{"formula": "β-Mo₂N", "xc": "DFT (r2SCAN)", "elastic constant C33 [GPa]": 425, "elastic constant C44 [GPa]": 47.4, "elastic constant C66 [GPa]": 163}
{"formula": "B32 LiIn", "xc": "MS2", "elastic constant C33 [GPa]": 43.8, "elastic constant C44 [GPa]": 30.9, "elastic constant C66 [GPa]": 30.9, "expt.": "C44 = 26.66 GPa (single crystal, 293 K, ultrasonic)"}
{"formula": "CoCO3", "sg": "R-3c", "xc": "RPBE", "elastic constant C33 [GPa]": 127, "elastic constant C44 [GPa]": 34.4, "elastic constant C66 [GPa]": 49.5}
{"formula": "Ca4Al6WO16", "sg": "I-43m", "xc": "r2SCAN+D4", "elastic constant C33 [GPa]": 115, "elastic constant C44 [GPa]": 56.6, "elastic constant C66 [GPa]": 56.6}